Simulation summary

compound & system & functional & remark & initial-state O 1s core-level binding energy shift relative to the O average in the defect-free film [eV] & initial-state chemical shift of the O 1s XPS binding energy from the same atom's defect-free value [eV] \\
\hline
amorphous gallium zinc oxide with an atomic Ga:Zn ratio of 2:1 & O atom (bonded to 3 Ga and 1 Zn; to 2 Ga and 1 Zn without the defect; 3.60 Å from the defect) at interstitial H (charge -1; as a hydroxyl; nearest metals Ga at 2.2 Å, Ga at 2.2 Å, Zn at 2.4 Å, Ga at 2.9 Å and Ga at 3.1 Å) & r²SCAN & not checked against measurements; a learned potential made the glass; metals trap two of the electrons; without the cell's charged background, about 0.2 eV higher per unit of positive charge; with the core hole its sign may differ & -0.35 & -0.81 \\
amorphous In-Zn oxide (In:Zn = 1:5) & O atom (bonded to 4 Zn; 3.65 Å from the defect) at interstitial H (charge -1; as H on metal; nearest metals Zn at 1.7 Å, Zn at 1.7 Å, Zn at 1.7 Å, Zn at 3.3 Å and Zn at 3.4 Å) & r²SCAN & not checked against measurements; a learned potential made the glass; usually not the lowest form at this charge; without the cell's charged background, about 0.2 eV higher per unit of positive charge; with the core hole its sign may differ & 0.12 & -0.25 \\
amorphous In-Ga oxide (In:Ga = 1:5) & O atom (bonded to 3 Ga; 3.70 Å from the defect) at interstitial H (charge -1; as H on metal; nearest metals Ga at 1.5 Å, In at 2.5 Å, Ga at 2.8 Å, Ga at 2.9 Å and Ga at 3.2 Å) & r²SCAN & not checked against measurements; a learned potential made the glass; usually not the lowest form at this charge; without the cell's charged background, about 0.2 eV higher per unit of positive charge; with the core hole its sign may differ & 0.06 & 0.18 \\
amorphous gallium zinc oxide with an atomic Ga:Zn ratio of 5:1 & O atom (bonded to 3 Ga; to 4 Ga without the defect; 2.64 Å from the defect) at an O vacancy with one H 2.8 Å away (charge -1; as H on metal; the missing O was bonded to 3 Ga; the metals nearest to the vacant site are Ga at 1.5 Å, Ga at 1.6 Å, Ga at 2.3 Å, Ga at 2.9 Å and Ga at 3.1 Å) & r²SCAN & not checked against measurements; a learned potential made the glass; metals trap two of the electrons; without the cell's charged background, about 0.2 eV higher per unit of positive charge; with the core hole its sign may differ & 0.04 & 0.08 \\
amorphous indium gallium oxide with an atomic In:Ga ratio of 1:2 & O atom (bonded to 1 In and 2 Ga; 2.70 Å from the defect) at an O vacancy with two H 3.5 and 4.1 Å away (charge 0; as two H on metals; the missing O was bonded to 1 In and 2 Ga; the metals nearest to the vacant site are Ga at 2.0 Å, In at 2.0 Å, Ga at 2.3 Å, In at 3.0 Å and In at 3.5 Å) & r²SCAN & not checked against measurements; a learned potential made the glass; with the core hole its sign may differ & 0.31 & 0.51 \\
amorphous InGaZnO_x (In/Ga/Zn molar ratio 10/1/1) & O atom (bonded to 3 In and 1 Zn; 3.51 Å from the defect) at interstitial H (charge +1; as a hydroxyl; nearest metals Zn at 2.5 Å, In at 2.8 Å, In at 2.9 Å, In at 3.0 Å and In at 3.0 Å) & r²SCAN & not checked against measurements; a learned potential made the glass; the structure isn't a minimum in HSE06; includes a lasting rearrangement of the glass; without the cell's charged background, about 0.2 eV higher per unit of positive charge; with the core hole its sign may differ & 0.05 & -0.22 \\
amorphous indium zinc oxide with an atomic In:Zn ratio of 2:1 & O atom (bonded to 3 In and 1 Zn; 3.72 Å from the defect) at an O vacancy (charge +2; the missing O was bonded to 3 In and 1 Zn; nearest metals Zn at 2.1 Å, In at 2.4 Å, In at 2.5 Å, In at 3.0 Å and Zn at 3.7 Å) & r²SCAN & not checked against measurements; a learned potential made the glass; includes a lasting rearrangement of the glass; without the cell's charged background, about 0.2 eV higher per unit of positive charge; with the core hole its sign may differ & 0.28 & -0.44 \\
amorphous InGaZnO_x (In/Ga/Zn molar ratio 3/1/2) & O atom (bonded to 3 In and 1 Zn; 3.31 Å from the defect) at an O vacancy with one H 2.3 Å away (charge -1; as H on metal; the missing O was bonded to 3 In and 1 Ga; the metals nearest to the vacant site are Ga at 1.8 Å, In at 2.1 Å, In at 2.3 Å, In at 2.7 Å and Zn at 3.0 Å) & r²SCAN & not checked against measurements; a learned potential made the glass; the structure isn't a minimum in HSE06; it may ionize in a larger cell; metals trap two of the electrons, and in HSE06 such forms are almost never as stable as charge +1; without the cell's charged background, about 0.2 eV higher per unit of positive charge; with the core hole its sign may differ & -0.40 & -0.11 \\
amorphous InGaZnO_x (In/Ga/Zn molar ratio 1/3/6) & O atom (bonded to 2 Ga and 1 Zn; 2.88 Å from the defect) at an O vacancy holding one H (charge +1; as H on metal; the missing O was bonded to 1 Ga and 3 Zn; nearest metals Zn at 1.6 Å, Ga at 2.3 Å, Zn at 2.5 Å, Ga at 3.0 Å and Zn at 3.2 Å) & r²SCAN & not checked against measurements; a learned potential made the glass; without the cell's charged background, about 0.2 eV higher per unit of positive charge; with the core hole its sign may differ & -0.17 & -0.09 \\
amorphous InGaZnO_x (In/Ga/Zn molar ratio 5/1/6) & O atom (bonded to 2 In and 2 Zn; 3.04 Å from the defect) at an O vacancy (charge 0; the missing O was bonded to 3 In; nearest metals In at 1.5 Å, In at 2.2 Å, In at 2.6 Å, In at 3.5 Å and Zn at 3.5 Å) & r²SCAN & not checked against measurements; a learned potential made the glass; includes a lasting rearrangement of the glass; with the core hole its sign may differ & 0.27 & 0.28 \\
amorphous InGaZnO_x (In/Ga/Zn molar ratio 3/2/1) & O atom (bonded to 2 Ga and 1 Zn; 3.90 Å from the defect) at an O vacancy (charge 0; the missing O was bonded to 3 In; nearest metals In at 1.7 Å, In at 2.0 Å, In at 2.3 Å, Ga at 3.0 Å and Ga at 3.5 Å) & r²SCAN & not checked against measurements; a learned potential made the glass; with the core hole its sign may differ & 0.00 & 0.03 \\
amorphous In-Zn oxide (In:Zn = 1:2) & O atom (bonded to 3 Zn; 2.51 Å from the defect) at an O vacancy (charge +2; the missing O was bonded to 3 Zn; nearest metals Zn at 2.1 Å, Zn at 2.2 Å, Zn at 2.8 Å, Zn at 2.8 Å and Zn at 3.2 Å) & r²SCAN & not checked against measurements; a learned potential made the glass; without the cell's charged background, about 0.2 eV higher per unit of positive charge; with the core hole its sign may differ & -0.04 & 0.35 \\
amorphous gallium zinc oxide with an atomic Ga:Zn ratio of 1:5 & O atom (bonded to 1 Ga and 3 Zn; 3.63 Å from the defect) at interstitial H (charge +1; as a hydroxyl; nearest metals Zn at 2.4 Å, Zn at 2.5 Å, Zn at 2.5 Å, Zn at 2.6 Å and Zn at 2.6 Å) & r²SCAN & not checked against measurements; a learned potential made the glass; without the cell's charged background, about 0.2 eV higher per unit of positive charge; with the core hole its sign may differ & 0.40 & 0.05 \\
amorphous indium gallium oxide with an atomic In:Ga ratio of 2:1 & O atom (bonded to 4 In; 3.46 Å from the defect) at interstitial H (charge -1; as a hydroxyl; nearest metals In at 2.4 Å, Ga at 2.4 Å, In at 2.6 Å, In at 2.6 Å and In at 3.1 Å) & r²SCAN & not checked against measurements; a learned potential made the glass; metals trap two of the electrons, and in HSE06 such forms are almost never as stable as charge +1; includes a lasting rearrangement of the glass; without the cell's charged background, about 0.2 eV higher per unit of positive charge; with the core hole its sign may differ & -0.11 & 0.15 \\
amorphous indium gallium oxide with an atomic In:Ga ratio of 1:1 & O atom (bonded to 2 In and 2 Ga; to 1 In and 2 Ga without the defect; 3.00 Å from the defect) at an O vacancy with one H 2.1 Å away (charge -1; as H on metal; the missing O was bonded to 2 In and 1 Ga; the metals nearest to the vacant site are Ga at 1.6 Å, In at 2.0 Å, In at 2.2 Å, In at 3.7 Å and Ga at 3.7 Å) & r²SCAN & not checked against measurements; a learned potential made the glass; it may ionize in a larger cell; metals trap two of the electrons, and in HSE06 such forms are almost never as stable as charge +1; without the cell's charged background, about 0.2 eV higher per unit of positive charge; with the core hole its sign may differ & 0.21 & -0.23 \\
amorphous InGaZnO_x (In/Ga/Zn molar ratio 3/1/1) & O atom (bonded to 4 In; 3.84 Å from the defect) at an O vacancy (charge 0; the missing O was bonded to 2 In and 2 Zn; nearest metals In at 1.6 Å, In at 1.8 Å, Zn at 2.3 Å, Zn at 2.5 Å and Zn at 3.2 Å) & r²SCAN & not checked against measurements; a learned potential made the glass; includes a lasting rearrangement of the glass; with the core hole its sign may differ & 0.24 & -0.16 \\
amorphous InGaZnO_x (In/Ga/Zn molar ratio 2/1/2) & O atom (bonded to 4 Zn; 3.77 Å from the defect) at interstitial H (charge -1; as H on metal; nearest metals Zn at 1.6 Å, In at 1.9 Å, Ga at 3.4 Å, Zn at 3.5 Å and Zn at 3.5 Å) & r²SCAN & not checked against measurements; a learned potential made the glass; usually not the lowest form at this charge; without the cell's charged background, about 0.2 eV higher per unit of positive charge; with the core hole its sign may differ & 0.30 & 0.02 \\
InGaZnO4 in the amorphous phase & O atom (bonded to 2 In, 1 Ga and 1 Zn; 2.80 Å from the defect) at an O vacancy holding one H (charge -1; as H on metal; the missing O was bonded to 3 In; nearest metals In at 1.7 Å, In at 1.8 Å, In at 2.2 Å, Zn at 3.1 Å and In at 3.2 Å) & r²SCAN & not checked against measurements; a learned potential made the glass; it may ionize in a larger cell; metals trap two of the electrons, and in HSE06 such forms are almost never as stable as charge +1; without the cell's charged background, about 0.2 eV higher per unit of positive charge; with the core hole its sign may differ & -0.40 & -0.09 \\
amorphous In-Ga-Zn oxide (In:Ga:Zn = 2:1:3) & O atom (bonded to 3 In and 1 Zn; 2.28 Å from the defect) at an O vacancy (charge +2; the missing O was bonded to 2 In and 2 Zn; nearest metals Zn at 1.8 Å, In at 2.6 Å, Zn at 2.6 Å, In at 2.7 Å and In at 3.4 Å) & r²SCAN & not checked against measurements; a learned potential made the glass; includes a lasting rearrangement of the glass; without the cell's charged background, about 0.2 eV higher per unit of positive charge; with the core hole its sign may differ & -0.27 & -0.08 \\
amorphous indium zinc oxide with an atomic In:Zn ratio of 5:1 & O atom (neighbours In at 2.08 Å (which has 5 O), In at 2.14 Å (5 O), In at 2.20 Å (6 O), Zn at 2.28 Å (5 O); 3.66 Å from the defect) at an O vacancy holding two H (charge 0; as two H on metals; the missing O was bonded to 3 In; nearest metals In at 1.8 Å, In at 2.2 Å, In at 2.3 Å, In at 3.1 Å and In at 3.3 Å) & r²SCAN & not checked against measurements; a learned potential made the glass; includes a lasting rearrangement of the glass; with the core hole its sign may differ & -0.22 & -0.43 \\
amorphous In-Ga-Zn oxide (In:Ga:Zn = 1:2:1) & O atom (bonded to 2 In and 2 Ga; 3.48 Å from the defect) at interstitial H (charge -1; as a hydroxyl; nearest metals Ga at 2.5 Å, Ga at 2.5 Å, Ga at 2.8 Å, In at 2.8 Å and In at 3.0 Å) & r²SCAN & not checked against measurements; a learned potential made the glass; it may ionize in a larger cell; metals trap two of the electrons, and in HSE06 such forms are almost never as stable as charge +1; includes a lasting rearrangement of the glass; without the cell's charged background, about 0.2 eV higher per unit of positive charge; with the core hole its sign may differ & -0.32 & 0.09 \\
amorphous InGaZnO_x (In/Ga/Zn molar ratio 1/1/4) & O atom (neighbours Zn at 1.96 Å (which has 4 O), In at 2.09 Å (4 O), In at 2.12 Å (4 O), Zn at 2.45 Å (4 O); 2.56 Å from the defect) at an O vacancy holding one H (charge +1; as H on metal; the missing O was bonded to 1 In, 1 Ga and 2 Zn; nearest metals Ga at 1.8 Å, Zn at 2.0 Å, In at 2.5 Å, Zn at 2.6 Å and Ga at 3.2 Å) & r²SCAN & not checked against measurements; a learned potential made the glass; without the cell's charged background, about 0.2 eV higher per unit of positive charge; with the core hole its sign may differ & 1.22 & 0.42 \\
Ga2O3 in the amorphous phase & O atom (bonded to 2 Ga; 3.71 Å from the defect) at an O vacancy holding one H (charge +1; as H on metal; the missing O was bonded to 3 Ga; nearest metals Ga at 1.7 Å, Ga at 2.1 Å, Ga at 2.3 Å, Ga at 3.3 Å and Ga at 3.3 Å) & r²SCAN & not checked against measurements; a learned potential made the glass; without the cell's charged background, about 0.2 eV higher per unit of positive charge; with the core hole its sign may differ & -1.00 & 0.09 \\
amorphous InGaZnO_x (In/Ga/Zn molar ratio 4/1/1) & O atom (bonded to 3 In; 3.33 Å from the defect) at interstitial H (charge -1; as H on metal; nearest metals Zn at 1.6 Å, In at 1.9 Å, Ga at 2.8 Å, In at 2.9 Å and Ga at 3.0 Å) & r²SCAN & not checked against measurements; a learned potential made the glass; usually not the lowest form at this charge; includes a lasting rearrangement of the glass; without the cell's charged background, about 0.2 eV higher per unit of positive charge; with the core hole its sign may differ & -0.57 & 0.10 \\